Computed values

tetragonal TiNb2Sn (P42/mmc, No. 131); r²SCAN; largest local moment: 0.72 μB; saturation magnetisation μ_0M_s: 0.20 T; unsigned degree of spin polarisation at EF: 12 %; energy gain of the FM state over the most stable alternative spin configuration: 8 meV per magnetic atom
rhombohedral ZrVI6 (R3, No. 146); r2SCAN+rVV10; formation energy per atom: -0.99 eV atom⁻¹
tetragonal NaCoSi2O6 (P43212, No. 96); r²SCAN; mass per unit volume: 2.88 g/cm³; energy relative to competing phases: 93 meV atom⁻¹; cohesive energy of the solid: 5.59 eV atom⁻¹
orthorhombic CaHfO3 (Pnma); PBEsol, quasi-harmonic to first order; PBEsol coefficient of linear thermal expansion (CLTE) at 300 K, averaged over the three axes: 8.3 10⁻⁶/K; PBEsol mean coefficient of linear thermal expansion (CLTE) between 300 and 1000 K: 9.6 10⁻⁶/K; average Grüneisen parameter at 300 K (PBEsol): 1.52 [experiment: linear thermal expansion coefficient = 7.28 10⁻⁶/K (298 to 1273 K)]
hexagonal CeHSe (P63/mmc, No. 194); GGA-PBE; formation energy per atom: -1.36 eV atom⁻¹
Tl2ThF6 (Pccm); HSE06; computed VBM–CBM gap: 4.80 eV
triclinic Li2C2O4 (P-1, No. 2), gap: HSE06, wavelength: 589, thickness: 500; r2SCAN with independent particles and HSE06's gap, where absorption reaches 1 per μm (remark: by direct transitions alone, 0.36 eV above the indirect gap); photon energy at which the absorption coefficient reaches 1 μm⁻¹: 5.48 eV
monoclinic IrSbAs (P21/c, No. 14); HSE06; computed smallest valence-to-conduction band separation at the same k-point: 1.40 eV